Compound	Space group	System	Functional	Remark	Result
Ir(111), with a quarter layer of O in fcc hollows (2×2)	-	C atom (bonded to H, 2 C and Ir; C-C 1.45 to 1.53 Å, C-Ir 2.17 Å) of intact adsorbed (1,3-cyclohexadiene)(methylcyclopentadienyl)iridium, coverage 0.98 per nm²	r2SCAN ΔSCF on r2SCAN+rVV10 geometries	not checked against measurements; partly dissociated, with a bond stretched by over 18%; a bond of the surface opens	core-level C 1s binding-energy shift (relative to C bonded to H, 2 C and Ir in gaseous Ir(MeCp)(chd), 1.44, 1.44 and 2.18 Å from its heavy neighbours, after adding the adsorbate-free surface's work function) -0.83 eV; initial-state part of the C 1s shift (relative to C bonded to H, 2 C and Ir in gaseous Ir(MeCp)(chd), 1.44, 1.44 and 2.18 Å from its heavy neighbours, after adding the adsorbate-free surface's work function) 1.47 eV; final-state (screening) part of the C 1s shift (relative to C bonded to H, 2 C and Ir in gaseous Ir(MeCp)(chd), 1.44, 1.44 and 2.18 Å from its heavy neighbours, after adding the adsorbate-free surface's work function) -2.30 eV
hexagonal NbB₂	P6/mmm	Ni diffusion via vacancies, Nb-site substitutional–vacancy pair, vacancy also on the Nb site	HSE06 on r2SCAN geometries	not checked against measurements; a hybrid on so coarse a k-mesh is unreliable in a metal; activation energies built on it missed their lab check	in-plane migration barrier, (001) plane 4.85 eV; maximum saddle-point energy of the dopant-moving jumps, with the lowest dopant–vacancy pair as zero 4.85 eV
amorphous InGaZnO₄ surface model (OH coverage = 6.9 nm⁻²)	-	band of the umbrella of CH3 bonded to C (mixed with the bend of CH bonded to two C and O; 2 modes per cell) at the reacting site after the step O-AlMe(OiPr)* + H2O → O-Al(OH)(OiPr)* + CH4 (earlier: AlMe2(OiPr) monomer binds at O-H and loses Me as CH4), A_cell = 1.2 nm²	r2SCAN+rVV10	such values missed their lab check in r2SCAN+rVV10; one small patch, and a learned potential made the glass; the product may have lower forms	lowest harmonic frequency in the band 1386 cm^-1; harmonic frequency ω of the band's highest-frequency mode 1401 cm^-1
hydrated F⁻ cleaving the Si-Si bond of SiH₃-SiH₃, a cluster model of silicon	-	6 additional explicit H₂O, etchant at 1 mol L⁻¹, associative reaction path	ωB97M-V/SMD//B3LYP-D4	this method missed its lab check; in ωB97M-V/SMD it lies below a neighboring minimum, so is no barrier from that side	ΔG(TS4) vs. separated reactants (H transfer, 25 °C) 75.1 kJ/mol
ferroelectric orthorhombic (Pca2_1) Hf₀.₅Zr₀.₅O₂(111) sandwiched between short-circuited Pt(111) electrodes	-	6 cation planes thick, ordered alloy, fcc Pt strained to fit the film, abrupt single-domain model, polarization counted from cubic fluorite, with 1/2 O removed and 1/2 N added for each outermost cation at its top interface	RPBE on r2SCAN+rVV10 geometries	not checked against measurements; an electrode reconstructed; such voltages were far off in lab checks, mostly with the wrong sign	built-in voltage Vbi (top minus bottom electron barrier, D = 0) -0.20 V
hexagonal TiB₂	P6/mmm	Bi diffusion via vacancies, Ti-site substitutional–vacancy pair, vacancy also on the Ti site	optB86b-vdW on r2SCAN geometries	the same calculation in r2SCAN missed its lab check; may not be converged with the cell's size; an upper bound	extrinsic diffusion activation energy (fixed vacancy concentration) 4.77 eV
tetragonal Al₃Hf	I4/mmm	Al3Ti-type structure	RPBE on rescaled r2SCAN geometries	-	Fermi-level density of states D(EF) of the bulk crystal 0.316 states/(eV atom)
a free-standing (001) film of 6 cation layers cut from monoclinic (P21/c) HfO2	-	2×1 cell, bare, doped with 2 Al for Hf and 1 O vacancy per 53 Å² cell, dopants in the second cation layer	one-shot HSE06 on r2SCAN+rVV10 orbitals and geometries	not checked against measurements; the k-mesh can miss a band edge	IE (dopant-side face) 8.77 eV; electron affinity (EA) at the face closest to the dopants 3.38 eV; calculated VBM–CBM gap (counting any surface states) 5.39 eV